Simulation summary

Crystal	Space group	System	Functional	Remark	ΔV [Å³ per solute atom]
epsilon-NTa	P-62m	dilute solid solution of silicon	r2SCAN meta-GGA	it replaces Ta	-2.9
WC-type NNb	-	dilute solid solution of silicon	r2SCAN meta-GGA	it replaces Nb	-1.3